First-principles data

Compound  Symmetry  Functional  Remark  Result
monoclinic TiNbMoSi₆  No. 3  DFT-PBEsol  -  bulk modulus 186 GPa
tetragonal MgIrNi₂C  No. 123  SCAN  doubtful: it includes the strain energy of another functional's geometry  formation energy -0.1 eV per atom
rhombohedral Ca₂CdWO₆  No. 146  CHGNet 0.3.0+D3(BJ) (machine-learned potential)  -  shear modulus (Hill average) 31.49 GPa; Young's modulus (Hill average) 85.24 GPa; elastic constant C11 171.8 GPa; elastic constant C12 106.4 GPa; elastic constant C13 67.34 GPa; elastic constant C33 102.0 GPa
orthorhombic Hf₂N  No. 58  DFT-r2SCAN  -  volume 15 Å³ per atom